DFT results

With DFT-LDA, we obtain for a sheet of 1T-FeCl2 (P-3m1) (2 layers) a work function φ of 5.35 eV.
Calculations on a neutral H interstitial defect in TiNbCN (R3m, rhombohedral) (28 atoms per supercell) with DFT (PBEsol) yield a maximum atomic displacement in the host lattice of 0.149 Å.
Calculations on the (001) surface of HfZrO4 (P21/c) (8.0 Å film) with DFT (PBEsol) yield an avg. NN distance r_NN of 2.011 Å, a distance between the top and bottom atomic planes of the slab of 6.850 Å and a minimum distance between any two atoms of 1.949 Å.
Calculations on Cd substituting for Ga (site 1 of 2) in gallium scandium nitride Ga2ScN3 (P6_3mc, hexagonal) (Cd doping level: 25%) with r²SCAN+D3(BJ)-ATM yield a calculated maximum bandgap in the neighbourhood of the Fermi energy of 0.556 eV and a calculated electronic gap between occupied and empty levels of 0.000 eV.
Calculations on InScN2 (P3m1) with DFT (PBEsol) yield a lattice parameter along the a axis of 3.536 Å, a c-axis length of 5.460 Å, a density of 5.274 g/cm^3, an avg. NN distance r_NN of 2.111 Å and a minimum distance between any two atoms of 2.094 Å.
Calculations on a (111)-oriented cubic Ag2O surface (10.9 Å thick film) with HSE06+D3(BJ) yield an IP of 5.54 eV.
With DFT (PBE), we obtain for a neutral Li vacancy (13-fold site) in lithium silicide Li2Si (R-3m, rhombohedral) (24-atom cell, Si-rich growth conditions) (remark: doubtful: it includes the strain energy of another functional's geometry) a formation energy E_f of 0.85 eV.
Calculations on a sheet of NbMoSe4 with GFN1-xTB (tight binding) yield a density of states within about 0.4 eV of the Fermi energy of 0.600 states/eV per atom.
With MACE-MPA-0+D3(BJ) (machine-learned potential), we obtain for a neutral O vacancy in alpha-Al2O3 (40-atom cell, Al-rich growth conditions) a formation energy E_f of 2.82 eV.
Calculations on Se substituting for N (next to 5 Hf and 1 Zr) in hafnium zirconium nitride Hf5ZrN6 (C2/m, monoclinic) (Se doping level: 16.7%) with r2SCAN meta-GGA yield a density of states within about 0.4 eV of the Fermi energy of 0.321 states/eV per atom.
With DFT (PBE), we obtain for a (010)-oriented Ge2BiSbTe5 surface (Cm, monoclinic) (12.3 Å thick film) a calculated energy band gap of 0.70 eV.
With SevenNet-0 (machine-learned potential), we obtain for the (100) surface plane of yttrium gallium aluminum nitride YGaAlN3 (P2_1, monoclinic) (5.1 Å thick film) a surface energy per unit area of 1.38 J/m².
With PBE0@PBE, we obtain for the rubidium platinum palladium carbide Rb4PtPdC4 (P-3m1, trigonal) a calculated direct band gap of 3.035 eV.
Calculations on a neutral Te vacancy (next to 4 In and 2 Li) in lithium indium telluride LiInTe2 (P4/mmm, tetragonal) (32 atoms per supercell) with r²SCAN+D3(BJ)+SOC (remark: doubtful) yield a density of states within about 0.4 eV of the Fermi energy of 0.334 states/eV per atom.
Calculations on δ-HfN with rVV10 yield a density of states within about 0.2 eV of the Fermi energy of 0.306 states/eV per atom and a Fermi velocity averaged over the Fermi surface of 10.82 10⁵ m/s.
With DFT-LDA, we obtain for KCdSb (P4/nmm) a calculated energy band gap of 0.00 eV.
With DFT (PBE), we obtain for NbSiC2 (P3m1) (remark: doubtful: it includes the strain energy of another functional's geometry) an E_f of 0.03 eV/atom.
Calculations on a neutral Sb vacancy (site 1 of 2) in GeSb2Te4 (R3m, rhombohedral) (28 atoms per supercell) with rev-vdW-DF2 yield a calculated electronic gap between occupied and empty levels of 0.000 eV and a calculated maximum bandgap in the neighbourhood of the Fermi energy of 0.205 eV.
With WC, we obtain for the (110) surface plane of Pt-Ni-Al compound PtNi3Al4 (P4/mmm, tetragonal) (10.2 Å thick film) (remark: doubtful: it includes the strain energy of another functional's geometry) a surface energy per unit area of 1.75 J/m².
Calculations on the (010) surface plane of hafnium platinum silicide HfPtSi (Pnma, orthorhombic) (3.9 Å thick film) with r2SCAN meta-GGA yield a surface energy per unit area of 2.17 J/m².
Calculations on Sc2SiGeO7 (Cm, monoclinic) with SevenNet-l3i5 (machine-learned potential) yield an isotropic shear modulus μ (Hill approximation) of 59.59 GPa, a VRH Young's modulus of 157.5 GPa, a highest phonon frequency at q = 0 for the cell used in the calculation of 1038 cm-1, a formation energy referenced to the C2/m phases of Sc2Si2O7 and Sc2Ge2O7 of 3.356 meV per atom, a Poisson's ratio (Voigt–Reuss–Hill average) of 0.322 and a polycrystalline longitudinal sound velocity of 7.819 km s⁻¹.
With SevenNet-0 (machine-learned potential), we obtain for the (111) surface plane of Mg-Cd compound MgCd3 (Pm-3m, cubic) (5.1 Å thick film) a surface energy per unit area of 0.41 J/m².
With PET-OMat-S (machine-learned potential), we obtain for a (001)-oriented fcc Cu surface (5.4 Å thick film) a surface energy per unit area of 1.62 J/m². Experiment gives Cu (Fm-3m) a mean surface energy of 1.65 J/m².
Calculations on a (001)-oriented rock salt ScN surface (6.8 Å thick film) with LAK (remark: doubtful: it includes the strain energy of another functional's geometry) yield a surface energy per unit area of 1.30 J/m².